First-principles data

Q: What does r2SCAN+rVV10 give for BBr12Sc7 in R-3, rhombohedral?
A: The electron band mass is 2.20 m_e.

Q: What does r²SCAN give for BaCaAg2Au2 in P-3m1?
A: The bandwidth of hyperbolic dispersion is 0.00 eV and the average interband contribution to Im(ε) in the 800–2500 nm range is 23.